Simulation summary

compound, space group, system, functional, result
Pb4C3Ge, Amm2, under uniaxial strain of -1% in the [001] direction, PBEsol, longest Ge–neighbour distance in the first coordination sphere 2.597 Å; average strain perpendicular to the loading direction 0.342 %
WGeSi, Amm2, -, r²SCAN, volume 14 Å3/atom